Simulation summary

Crystal	Space group	Method	Result
cubic IrMnTiSi	F-43m, cubic	DFT-r2SCAN	cohesive energy including spin-orbit coupling 5.46 eV/atom
monoclinic La2BaF8	C2/m, monoclinic	DFT-HSE06	calculated minimum vertical gap between the valence and conduction bands 9.39 eV; calculated band gap in the presence of spin-orbit coupling 9.34 eV